Computed values

formula  symmetry  system  functional  remark  result
clean Al(111) surface  -  surface Al atom (bonded to 6 Al, and to F of the adsorbate; 0.3 Å above the adsorbate-free surface's top heavy atom; one of 2 alike) beside reacted WF6 (split into F5W (on Al) and F (on Al)), areal coverage of 0.91 per square nanometer  PBEsol ΔSCF on r2SCAN+rVV10 geometries  its lab check passed, but had no case like this; other products may be lower  BE(Al 2p3/2) relative to the Fermi edge with single-line experimental calibration 73.16 eV; XPS chemical shift of Al 2p3/2 from the substrate component 0.52 eV
amorphous HfO₂ with 6.7 OH/nm²  -  reaction OH* + aniline → NHPh* + H2O, A = 1.19 nm², P = 10 Pa  transition-state theory on ωB97M-V//r2SCAN+rVV10  r2SCAN+rVV10 missed its lab check on sticking probabilities; one patch of a glass that a learned potential made  Arrhenius activation energy at 250 °C, relative to the adsorbed state 1.08 eV; log k (base 10, k in s⁻¹) for the surface reaction from the adsorbed state at 250 °C 2.8; log10 of the back-reaction rate constant in s⁻¹ at 250 °C 12.5; log10 of the reactive sticking coefficient at 250 °C -3.7
the 180° domain wall on (21-30) in wurtzite MgS  -  an IDB* with a kink every 2½ cells, whose step moves those kinks, at -3% biaxial strain across the polar axis  HSE06 on r2SCAN+rVV10 geometries  not checked against measurements; small changes of the gap are unreliable  calculated Eg (of a single domain, on the supercell's k-mesh) 4.63 eV; calculated Eg (with the walls, on the supercell's k-mesh) 4.69 eV; E_VBM − E_VBM(single domain) -0.02 eV; ΔE_CBM (vs. single domain) 0.03 eV
(112̄0) 180° domain wall in wurtzite Al₀.₆₆₇Ga₀.₃₃₃N  -  armchair domain wall, single random-alloy snapshot (240 sites)  r2SCAN+rVV10  not checked against measurements  DW energy 334 mJ/m²; mean ΔEDW,mig (flat wall, single step) 319 mJ/m²
wz-AlN:Mg,W with 12.5% Mg and 4.17% W as percentages of all cation sites  -  no applied stress, one SQS realization with cell contents Al₄₀Mg₆W₂N₄₈  r2SCAN+rVV10  this method missed its lab check  εxx^∞ (x ⊥ c) 4.52; optical dielectric constant along the c-axis 4.89
amorphous TiO₂ with 4.1 OH/nm²  -  reaction O-[C3H9Si]* + MoCl5 → O-MoCl4* + [C3H9Si]Cl at a full inhibitor layer of (dimethylamino)trimethylsilane (bound by SiMe3(NMe2) + H* → SiC3H9* + C2H7N; 3.4 per nm²), A = 1.46 nm² per cell  HSE06-D3(BJ)//r2SCAN+rVV10  not checked against measurements; a surface atom is drawn up, over an unknown barrier; an unconfirmed saddle; one patch of a glass that a learned potential made; other bonds change too  apparent barrier (transition state vs. separated reactants) 0.20 eV; barrier height measured from the adsorbed state 0.86 eV
bare Mo(110)  -  ordered monolayer of the phosphonic acid C12H27O3P (R-PO(OH)2 → RPO3H* + ½ H2, R = dodecyl), 4.09 molecules per nm², 2 per cell  rev-vdW-DF2  -  number of gauche defects in the tails 0 per cell; number of adsorbate–surface bonds averaged over the molecules 3 per molecule; average distance from the adsorbate's O to the surface Mo atoms it is bonded to 2.28 angstrom
rhombohedral BaTiO3  R3m  interstitial Al  DD-RSH-CAM  a lower state may be missing; this method missed its lab check  ε(2+/3+) − Ev 3.67 eV; Ec − ε(2+/3+) 1.63 eV
unsupported (001) nanosheet comprising 7 cationic layers of orthorhombic Pca21-Hf₀.₅Zr₀.₅O₂  -  polarization axis c, Hf/Zr/Hf/Zr plane sequence, bare slab, positive and negative faces refer to the as-cut polarization  one-shot HSE06 on r2SCAN+rVV10 orbitals and geometries  not checked against measurements; the film left that phase as it relaxed, and what it became depends on the search  slab energy in excess of the bulk crystal divided by the total area of both surfaces 1.457 J/m^2; ΔE_tot w.r.t. the bulk P21/c phase 410.3 meV per cation
electron-impact dissociative attachment of CuCl(OH₂) gas forming Cu(OH₂) and Cl⁻  -  -  CCSD(T)//ωB97X-D3(BJ)  not checked against measurements  thermochemical threshold Eth(0 K) 1.31 eV
Si2N• dangling-bond center near the nitrided SiO₂/Si(001) interface  -  1.9 Å into the amorphous SiO2 from interface 2, total charge 0, reaction: N-H + H′2 → N-H′ + HH′  r2SCAN+rVV10 + transition-state theory with a kT/h prefactor  one path at one site in one model; the same calculation in HSE06 missed its lab check  log₁₀ of the forward reaction rate (s⁻¹) including zero-point energy at 125 °C -31.5; log₁₀ of the forward reaction rate (s⁻¹) including zero-point energy at 400 °C -13.1; common logarithm of the zero-point-corrected back-reaction rate in s⁻¹ at 125 °C -31.5; common logarithm of the zero-point-corrected back-reaction rate in s⁻¹ at 400 °C -13.1
two-atom system of uncharged Nb and Te in free space  -  unrestricted formalism, lowest electronic state obtained  scalar-relativistic LDA  unlike r2SCAN's  Nα − Nβ at R = 1.4 Å 1
gaseous SbCl2(NH3)  -  name: amminedichloroantimony  ωB97M-V//ωB97X-D3(BJ)  not checked against measurements; a ground state's spin is unsure  electron affinity (adiabatic, anion in loosely held pieces) 1.86 eV
SiHCl3 adsorbed on bare W(110)  -  coverage 0.88 per nm², intact  r2SCAN+rVV10  this method missed its lab check; at best metastable, as a reacted form is lower in r2SCAN+rVV10  adsorption energy (negative if bound) -0.70 eV
cubic CoSi₂  Fm3̄m  Li at the Co position (Li_Co)  r²SCAN  -  Li Bader charge 0.78 e; Li magnetic moment 0.0 μ_B; relaxation volume 3.9 Å3; shortest Li-Si interatomic distance 2.38 angstrom
amorphous InGaZnO4  -  Zn atom (bonded to 4 O; 3.55 Å from the defect) at interstitial H (charge +1; as a hydroxyl; nearest metals Zn at 2.4 Å, Zn at 2.5 Å, Zn at 2.6 Å, In at 2.7 Å and Zn at 2.9 Å)  LAK on r2SCAN geometries  such values missed their lab check; a learned potential made the glass; includes a lasting rearrangement of the glass  nuclear quadrupole coupling constant C_Q of ⁶⁷Zn -11.0 MHz
Si(OH)₃–N(CH₃)₂ molecule in water  -  initial state, bond at the dash not yet attacked  ωB97M-V/SMD//B3LYP-D4  -  Wiberg index of the scissile Si–N bond to the leaving group 0.79; intrinsic atomic orbital partial charge on the central silicon atom 1.89 e; IAO charge q(N) of the leaving atom -0.72 e; highest occupied molecular orbital (HOMO) energy -8.751 eV; energy of the lowest unoccupied molecular orbital (which may be diffuse) 0.744 eV
amorphous In-Ga-Zn oxide (In:Ga:Zn = 1:1:4)  -  O atom (neighbours Ga at 1.84 Å (which has 4 O), Zn at 1.99 Å (4 O), Zn at 2.02 Å (4 O)), defect-free, quenched sample 1, 1 eV broadening, energy scale calibrated to ZnO's measured peak  LAK with a full core hole on r2SCAN geometries  not checked against measurements; a learned potential made the glass  maximum cross-section σ_max of the 1st of 4 O K-edge absorption peaks 0.98 Mb; X-ray absorption cross-section σ at the 2nd of 4 O K-edge peaks 0.72 Mb; oxygen K-edge X-ray absorption cross section at peak 3 of 4 0.68 Mb; O K-edge XAS intensity at the top of peak 4 of 4 (as a cross section) 0.48 Mb
gas-phase dissociative ionization e⁻ + ZrCp(NH2)3 → ZrCp(NH2)2⁺ + NH2 + 2 e⁻  -  -  ωB97M-V//ωB97X-D3(BJ)  not checked against measurements  thermochemical threshold Eth(0 K) 9.62 eV
HfO₂ on In₂O₃ (both amorphous)  -  Hf atom (bonded to 6 O at 2.04 to 2.33 Å; 1.9 Å from the defect's centre; 0.4 Å into the amorphous HfO2 from the interface) at an O vacancy with added 2 H (charge +4; 0.3 Å into the amorphous In2O3 from the interface) in a stack  HSE06  one small model of the interface; includes a wider rearrangement of the stack; atoms move off their sites; the passivant doesn't stay bonded at the defect  ground-state IAO charge of Hf 1.62 e
amorphous Al₂O₃ with 7.2 OH groups/nm²  -  C atom (bonded to 3 H and O; one of 4 alike) of intact adsorbed Hf(OMe)4, areal coverage of 0.90 per square nanometer  HSE06 ΔSCF on r2SCAN+rVV10 geometries  not checked against measurements; one small patch, and a learned potential made the glass; the surface is metastable, as it has a lower form; partly dissociated, with a bond stretched by over 18%; a bond of the surface opens  C 1s XPS chemical shift from C bound to 3 H and one O in gas-phase hafnium(IV) methoxide -0.64 eV
additional O atom in a-Ta₅₀Si₂₀N₃₀  -  averaged over supercells, no ZPE correction  RPBE on rescaled r2SCAN geometries  not checked against measurements; the glass itself settled at a site, which makes this unsure; for H in metallic glasses such barriers are mostly above the measured ones; a learned potential made the glass  diffusion activation energy ED 2.02 eV
6.25 cat% Al-doped polar orthorhombic HfO₂ (Pca21) with charge-compensating vacancies on 1.56% of the oxygen sites and dopants sequentially filling neighboring cation layers perpendicular to the c axis  -  stress-free Hf₃₀Al₂O₆₃ cell, monodomain, 1 = long axis, 3 = polarization direction with fluorite as the nonpolar reference  LDA  not checked against measurements  elastic stiffness constant C44 84 GPa; elastic stiffness constant C55 85 GPa; elastic stiffness constant C66 130 GPa
wurtzite AlN with Mg on 8.33% of the cation sites and Zr on 8.33% of the cation sites  -  (0001) film at -2% biaxial strain, one quasi-random Al40Mg4Zr4N48 cell, single domain  r²SCAN  the same calculation in r2SCAN+rVV10 missed its lab check  piezoelectric strain coefficient d33,f of a clamped thin film, normal to the film plane 4.02 pm/V
SiO₂ glass  -  reaction Si-O + HBr → Si-Br + H-O of one molecule with one Si-O bond, minimum over the sampled bonds of this type  rev-vdW-DF2 on r2SCAN+rVV10 geometries  the same calculation in r2SCAN+rVV10 missed its lab check on reaction energies; a learned potential made the glass  ΔEr with respect to the isolated gas molecule and the empty glass host (exothermic if < 0) -0.20 eV
reaction RuH(CO)₂(g) + e⁻ → RuH(CO)⁻(g) + CO(g)  -  -  ωB97M-V//ωB97X-D3(BJ)  not checked against measurements; a ground state's spin is unsure  thermochemical threshold Eth(0 K) 0.53 eV
[InCl(OH)(H₂O)₄]⁺(aq) → [InCl(OH)(H₂O)₃]⁺(aq) step (octahedral → TBP, both in the singlet state)  -  reaction balanced with liquid water  ωB97M-V/SMD//B3LYP-D4 with no outer waters  not checked against measurements  ΔG⦵ at 25 °C 10.3 kJ mol⁻¹
InAs (F-43m) with Mg on 1.56% of the In sites (2.8×10²⁰ cm⁻³)  -  periodic array of neutral dopants, at the undoped r2SCAN+rVV10 lattice, no spin-orbit coupling  TASK on r2SCAN geometries  the same calculation in HSE06 missed its lab check  calculated band gap change of the undoped host at the same hole concentration in a jellium background 0.006 eV; blue shift of the absorption edge of the undoped host at the same hole concentration in jellium 0.251 eV; conductivity effective mass of the undoped host with an equal hole concentration in jellium 0.452 mₑ; unscreened intraband plasma energy ħω_p of the undoped host cell charged with an equal number of holes in jellium 0.920 eV
a-InGaZnO (In:Ga:Zn = 1:4:1)  -  O atom (neighbours Ga at 1.84 Å (which has 5 O), Zn at 1.99 Å (4 O), In at 2.20 Å (6 O), In at 2.52 Å (6 O); 3.57 Å from the defect) at interstitial H (charge -1; as H on metal; nearest metals Ga at 1.6 Å, Ga at 2.2 Å, Ga at 3.2 Å, Ga at 3.3 Å and In at 3.4 Å)  HSE06 ΔSCF on r2SCAN geometries  not checked against measurements; a learned potential made the glass; usually not the lowest form at this charge; includes a lasting rearrangement of the glass; without the cell's charged background, about 0.2 eV higher per unit of positive charge  oxygen 1s core-level binding energy minus its mean value in the film without defects -0.54 eV
first intermediate in the aqueous cleavage of the Si-O bond of Si(CH=CH2)(OH)2-OSiH3 (a cluster model of a low-k film or a silane's monolayer) by H3PO4  -  3 further explicit waters, etchant at 1 mol/L, associative path; at this point: adduct  ωB97M-V/SMD//B3LYP-D4  -  Wiberg index of the scissile Si–O bond to the leaving group 0.61; intrinsic atomic orbital partial charge on the central silicon atom 1.77 e; IAO charge q(O) of the leaving atom -1.03 e
yttrium-doped wurtzite AlN (4.17% of cation sites)  -  no applied stress, one SQS realization with cell contents Al₄₆Y₂N₄₈  HSE06 on r2SCAN+rVV10 geometries  this method missed its lab check  calculated Eg (counting any defect levels) 5.39 eV
aqueous cleavage of the Sn-O bond of Sn(OH)3-OZn(OH)(H2O)2 (a cluster model of an oxide of In, Ga, Zn or Sn, such as IGZO or ITO) by HF  -  3 additional explicit H₂O, etchant at 1 mol L⁻¹, path starting with binding of the new group at the metal center  LC-ωPBE-D3(BJ)/SMD//B3LYP-D4  this method missed its lab check; includes the metal's uptake of water; the metal may hold too few waters; forms with a further bridge, which can be much lower, were left out  G(product complex) − G(separated reactants) at 25 °C -94.0 kJ mol⁻¹